Computed values

Q: What does r2SCAN+rVV10 give for the Os monomer on monolayer WSe2 (remark: the adatom is metastable, as it's lower once it enters or rearranges the surface)?
A: The distance to the nearest Se atom (at its lowest site) is 2.34 Å, the height above the clean surface's outermost atom (at its lowest site) is 1.11 Å, the Bader charge (at its lowest site) is 0.07 e and the magnitude of its Hirshfeld spin moment (at its lowest site) is 1.31 μB.